DFT results

compound	case	functional	remark	equilibrium charge state for E_F = E_VBM of a-InGaZnO4 [e]	stable charge state at the CBM of amorphous InGaZnO4 [e]
C on O's site near the interface of amorphous SiO2 on amorphous InGaZnO4	1.7 Å into the amorphous InGaZnO4 from interface 1	HISS	one site in one model; shallow levels aren't counted; includes a wider rearrangement of the stack; its depth differs with its charge	6	-1